{"compound": "AuIn₂Ga", "space_group": "#160", "method": "r2SCAN", "bulk modulus B0 [GPa]": 56}
{"compound": "BiVS₂", "space_group": "#2", "method": "r2SCAN", "magnitude of the spin contribution to the vanadium magnetic moment in the presence of SOC [μB]": 1.60}